Simulation summary

According to r²SCAN+rVV10, the reaction N-H* + MoF6 → N-MoF5* + HF on TiN(111), with a full layer of NH in the places of the next N (0.93 nm² cell) (remark: this method missed its lab check on barriers) has an ETS − E(separated reactants) of -0.45 eV.

At the ωB97M-V//r²SCAN+rVV10 level, the reaction [C7H17NO2Si]H* + Hf(NMe2)4 → [C7H17NO2Si]Hf(NMe2)3* + HNMe2 (Hf(NMe2)4 = tetrakis(dimethylamido)hafnium) at a full inhibitor layer of (3-aminopropyl)triethoxysilane (bound by APTES + H* → SiC7H18NO2* + C2H6O; 1.7 per nm²) on amorphous HfO2 surface bearing 6.7 OH groups per nm² (supercell area of 1.19 nm²) (remark: not checked against measurements; one patch of a glass that a learned potential made) shows an ETS − E(separated reactants) of -0.19 eV, a reaction barrier from the adsorbed state of 0.85 eV, a reaction energy from the separated reactants to the adsorbed products of -0.87 eV and a ΔE, separated reactants → separated products of -0.38 eV.

According to r²SCAN+rVV10, the reaction [C6H6N]* + GaCl3 → Cl* + [C6H6N]GaCl2 at a full inhibitor layer of aniline (bound by aniline + OH* → C6H6N* + H2O; 4.5 per nm²), less one molecule per cell, on amorphous Al2O3 surface bearing 7.2 OH groups per nm² (supercell area of 1.11 nm²) (remark: not checked against measurements; from a constrained structure, not a true saddle; one patch of a glass that a learned potential made; the slab has a lower form) has an ETS − E(separated reactants) of -0.36 eV and a reaction barrier from the adsorbed state of 0.91 eV.

At the ωB97M-V//r²SCAN+rVV10 level, the reaction O-[C3H9Si]* + Ru(EtCp)(NC4H4) → O-Ru(NC4H4)* + [C3H9Si]EtCp (Ru(EtCp)(NC4H4) = (ethylcyclopentadienyl)(pyrrolyl)ruthenium) at a full inhibitor layer of (dimethylamino)trimethylsilane (bound by SiMe3(NMe2) + H* → SiC3H9* + C2H7N; 2.8 per nm²), less one molecule per cell, on amorphous SiO2 surface bearing 4.1 OH groups per nm² (supercell area of 1.45 nm²) (remark: not checked against measurements; a higher saddle may lie on the way; from a constrained structure, not a true saddle; one patch of a glass that a learned potential made; the slab has a lower form) shows an ETS − E(separated reactants) of 3.09 eV and a reaction barrier from the adsorbed state of 3.93 eV.

According to r²SCAN+rVV10, the reaction [C6H6N]* + HfCl4 → Cl* + [C6H6N]HfCl3* at a full inhibitor layer of aniline (bound by aniline → C6H6N* + ½ H2; 3.5 per nm²), less one molecule per cell, on (2×1)-O/W(110) with 1/2 ML of O at 3-fold sites (supercell area of 1.70 nm²) (remark: not checked against measurements; from a constrained structure, not a true saddle) has an ETS − E(separated reactants) of -0.70 eV and a reaction barrier from the adsorbed state of 0.21 eV.

At the rev-vdW-DF2//r²SCAN+rVV10 level, the reaction [C6H5N]H* + HfCp(OMe)3 → [C6H5N]Hf(C5H5)(OMe)2* + MeOH (HfCp(OMe)3 = (cyclopentadienyl)trimethoxohafnium) at a full inhibitor layer of aniline (bound by aniline → C6H6N* + ½ H2; 5.4 per nm²), less one molecule per cell, on bare copper(111) (supercell area of 1.48 nm²) (remark: not checked against measurements) shows an ETS − E(separated reactants) of 2.33 eV, a reaction barrier from the adsorbed state of 2.83 eV, a reaction energy from the separated reactants to the adsorbed products of 2.11 eV and a ΔE, separated reactants → separated products of 2.72 eV.

According to r²SCAN+rVV10, the reaction RuO4 → RuO3* + O* at a full inhibitor layer of benzenethiol (bound by PhSH → C6H5S* + ½ H2; 1.9 per nm²) on bare ruthenium(0001) (supercell area of 1.57 nm²) (remark: not checked against measurements; an unconfirmed saddle; the inhibitors move aside, over an unknown barrier) has an ETS − E(separated reactants) of -3.92 eV and a ΔETS, inhibited minus uninhibited surface, each at its best site of 1.34 eV.